Simulation summary

* non-crystalline HfO2 with 6.7 surface OH groups per square nanometer, reaction HfCl4 → HfCl3* + Cl* at a full inhibitor layer of 2,2,6,6-tetramethyl-3,5-heptanedione (enol) (bound by Hthd + OH* → C11H19O2* + H2O; 1.7 per nm²), less one molecule per cell,, in-plane cell area 1.19 nm²: r2SCAN+rVV10 (remark: one patch of a glass that a learned potential made) reacting Hf-O distance at the transition state 3.06 Å, reacting Cl-Hf distance at the transition state (shorter of two) 2.49 Å, reacting Cl-Hf distance at the transition state (longer of two) 4.54 Å
* non-crystalline SiO2 with 4.1 surface OH groups per square nanometer, reaction [C2H3O2]* + Hf(OiPr)4 → OiPr* + [C2H3O2]Hf(OiPr)3 (Hf(OiPr)4 = tetraisopropoxohafnium) at a full inhibitor layer of acetic acid (bound by AcOH + OH* → C2H3O2* + H2O; 3.4 per nm²), in-plane cell area 1.45 nm²: r2SCAN+rVV10 (remark: an unconfirmed saddle; one patch of a glass that a learned potential made; the slab has a lower form) reacting Hf-O distance at the transition state (shorter of two) 2.31 Å, reacting Hf-O distance at the transition state (longer of two) 2.93 Å, reacting O-Si distance at the transition state (shorter of two) 1.70 Å, reacting O-Si distance at the transition state (longer of two) 2.17 Å
* clean Ru(0001) surface, reaction [C2H3O2]* + Hf(NO3)4 → NO3* + [C2H3O2]Hf(NO3)3* at a full inhibitor layer of acetic acid (bound by AcOH → C2H3O2* + ½ H2; 7.6 per nm²), in-plane cell area 1.57 nm²: r2SCAN+rVV10 (remark: an inhibitor lifts off the surface, over an unknown barrier; an unconfirmed saddle) reacting Hf-O distance at the transition state (shortest of 3) 1.96 Å, reacting Hf-O distance at the transition state (longest of 3) 4.94 Å, reacting O-Ru distance at the transition state 2.16 Å
* a-Si3N4 surface bearing 4.3 NH2 groups and 4.3 NH groups per nm², reaction [C2F3O2]* + HfCl4 → Cl* + [C2F3O2]HfCl3 at a full inhibitor layer of CF3COOH (bound by CF3COOH + NH2* → C2O2F3* + NH3; 3.4 per nm²), in-plane cell area 1.16 nm²: r2SCAN+rVV10 (remark: one patch of a glass that a learned potential made; the slab has a lower form) reacting Hf-O distance at the transition state 2.24 Å, reacting Cl-Si distance at the transition state 2.22 Å, reacting Hf-Cl distance at the transition state 2.65 Å, reacting O-Si distance at the transition state 2.19 Å
* clean Mo(110) surface, reaction [C5H7O2]* + Hf(NMe2)4 → NMe2* + [C5H7O2]Hf(NMe2)3* (Hf(NMe2)4 = tetrakis(dimethylamido)hafnium) at a full inhibitor layer of acetylacetone (enol) (bound by Hacac → C5H7O2* + ½ H2; 3.3 per nm²), less one molecule per cell,, in-plane cell area 1.54 nm²: r2SCAN+rVV10 (remark: the reference layer relaxed to a lower form) reacting Hf-O distance at the transition state 3.07 Å, reacting Hf-N distance at the transition state 2.28 Å, reacting N-Mo distance at the transition state 2.93 Å
* clean Cu(111) surface, reaction [CH3O3S]* + HfCp(NMe2)3 → NMe2* + [CH3O3S]Hf(C5H5)(NMe2)2* (HfCp(NMe2)3 = (cyclopentadienyl)tris(dimethylamido)hafnium) at a full inhibitor layer of methanesulfonic acid (bound by MeSO3H → CH3SO3* + ½ H2; 5.4 per nm²), less one molecule per cell,, in-plane cell area 1.48 nm²: r2SCAN+rVV10 (remark: an unconfirmed saddle; the reference layer relaxed to a lower form) reacting Hf-O distance at the transition state 2.25 Å, reacting Hf-N distance at the transition state 2.42 Å, reacting N-Cu distance at the transition state 2.59 Å
* bare W(110), reaction [CH2O]* + HfCp2Me2 → Me* + [CH2O]Hf(C5H5)2Me* (HfCp2Me2 = bis(cyclopentadienyl)dimethylhafnium) at a full inhibitor layer of trimethoxy(propyl)silane (bound by Si(nPr)(OMe)3 → SiC5H13O2* + CH2O* + ½ H2; 2.0 per nm²), 1.48 nm² cell: r2SCAN+rVV10 (remark: an unconfirmed saddle) reacting Hf-O distance at the transition state 2.77 Å, reacting Hf-C distance at the transition state 2.62 Å, reacting C-W distance at the transition state 2.38 Å
* native copper oxide modeled as Cu2O(100) with 5.6 bridging OH nm⁻², reaction Hf(NMe2)4 → Hf(NMe2)3* + NMe2* (Hf(NMe2)4 = tetrakis(dimethylamido)hafnium) at a full inhibitor layer of 3-hexyne (bound by hexyne + H* → C6H11*; 2.8 per nm²), in-plane cell area 1.43 nm²: r2SCAN+rVV10 (remark: an unconfirmed saddle) reacting Hf-O distance at the transition state 2.95 Å, reacting N-Cu distance at the transition state 2.19 Å, reacting Hf-N distance at the transition state 2.17 Å
* non-crystalline TiO2 with 4.1 surface OH groups per square nanometer, reaction [C2H3O2]* + HfCl4 → Cl* + [C2H3O2]HfCl3* at a full inhibitor layer of acetic acid (bound by AcOH + OH* → C2H3O2* + H2O; 4.1 per nm²), less one molecule per cell,, in-plane cell area 1.46 nm²: r2SCAN+rVV10 (remark: one patch of a glass that a learned potential made) reacting Hf-O distance at the transition state 2.19 Å, reacting Cl-Ti distance at the transition state 2.38 Å, reacting Hf-Cl distance at the transition state 2.99 Å, reacting O-Ti distance at the transition state 3.57 Å